At the r2SCAN with HSE06 band edges level, the Mg$_{\mathrm{Ga}}$ defect in GaI$_3$O$_9$ (P6$_3$, hexagonal) shows a (0/−) CTL above the VBM of 1.32 eV and a (0/−) CTL below the CBM of 3.58 eV.

According to r2SCAN meta-GGA, the (101) surface of CuZn2InSe4 (I-42m) (ending in half a plane of Cu over Se) has a surface energy σ of 0.49 J/m^2.

According to r2SCAN with HSE06 band edges, the W$_{\mathrm{Sb}}$ defect in LiSbF$_6$ (R$\bar{3}$, rhombohedral) (remark: further charges may be stable) has a no. of unpaired electrons for defect charge +1 of 0.00 and a no. of unpaired electrons for defect charge 0 of 1.

At the r2SCAN meta-GGA level, a random alloy of Cd$_{0.5}$Zn$_{0.5}$GeP$_2$ (I$\bar{4}$2d, tetragonal) shows a mean separation between nearest-neighbor cadmium and phosphorus atoms of 2.53 Å and a mean separation between nearest-neighbor zinc and phosphorus atoms of 2.39 Å.

According to PBE0, the Li$_{\mathrm{i}}$–Ca$_{\mathrm{Hf}}$ pair in m-HfO$_2$ (remark: at or just beyond a band edge in HSE06) has a (−/2−) CTL above the VBM of 6.15 eV and a (−/2−) CTL below the CBM of 0.30 eV.

At the r2SCAN meta-GGA level, the (10-11) surface of K3Mn2O8 (R-3m) (ending in half a plane of K over K and O) shows a local magnetic moment of the topmost Mn atoms of 0.35 μB.

According to r2SCAN meta-GGA, the (11-20) surface of Ho(OH)3 (P63/m) (ending in 2 H over O and O) (remark: 4f levels left out) has a depth of empty surface states below the conduction band minimum of 0.14 eV and a half the trace of the surface stress tensor (tensile positive) of 0.8 N/m.

According to HSE06 hybrid DFT, a Sr$_6$YGaB$_6$O$_{18}$(31$\bar{4}$2) slab (R$\bar{3}$, rhombohedral) (terminated by Sr (out of Sr$_3$B$_3$O$_4$), with O, half a plane of O, half a plane of O, Sr$_2$B$_3$O$_4$ (out of Sr$_3$B$_3$O$_4$) and 2 O beneath, from the bulk band edges) has an EA of 0.09 eV.

At the r2SCAN meta-GGA level, a Cr$_2$La$_3$N$_6$(1 0 1) slab (I4/mmm, tetragonal) (CrN-terminated, with N beneath) shows a displacement of surface chromium atoms away from the middle of the slab of -0.12 Å and a displacement of surface nitrogen atoms away from the middle of the slab of 0.28 Å.

According to r2SCAN+rVV10, a self-trapped hole in Ba$_6$Te$_3$SeS$_2$ (C2/m, monoclinic) has an energy gain upon self-trapping of 0.01 eV, an energy level above the valence band maximum of 0.52 eV and a lattice deformation energy of 0.51 eV.

At the r2SCAN+rVV10 level, LaNiI (P-3m1) shows an E$_{exfol}$ of 14.9 meV/Å^2, a layer exfoliation energy (ΔE$_{exf}$) of 38 meV atom⁻¹ and a monolayer ionization energy of 4.70 eV.

According to r2SCAN meta-GGA, the (11-20) surface of TmMo6Se8 (R-3) (ending in Se over Se and Mo) has a work function φ of 5.16 eV.

At the r2SCAN meta-GGA level, a Mo$_2$W$_3$Nb$_2$(10$\bar{1}$7) slab (R$\bar{3}$m, rhombohedral) (Mo2W3Nb2-terminated, with Mo2W3Nb2 beneath) shows a surface energy σ of 3.09 J/m^2.

According to HSE06 hybrid DFT, Zn on Ga's site next to a vacancy of Ga in wurtzite GaN (P63mc) (remark: Zn_Ga–v_Ga(0) can rearrange into a lower defect; the host may rearrange around Zn_Ga–v_Ga(0); Zn_Ga–v_Ga can rearrange into a lower defect) has a (0/−) CTL above the VBM of 1.46 eV and a (0/−) CTL below the CBM of 1.73 eV.

According to CCSD(T) embedded in RPA+, Fe$_{\mathrm{i}}$ migration in 4H-SiC (+2 charge state) (remark: At the highest saddle the closed shell isn't the lowest electronic state; If the spin changes on the way, to 4 unpaired electrons, the barrier in r2SCAN could be as low as 2.48 eV; If the spin changes on the way, to 4 unpaired electrons, the barrier in HSE06 could be as low as 2.27 eV; If the spin changes on the way, to 2 unpaired electrons, the barrier in r2SCAN in the smaller cell could be as low as 2.63 eV; this method missed its lab check) has a barrier height for (0 0 1) in-plane migration of 3.35 eV.

At the r2SCAN meta-GGA level, La migration by the interstitial mechanism in HfSiO4 (zircon-type, charge +3) (remark: this method missed its lab check) shows a migration energy along the [0 0 1] direction of 1.91 eV.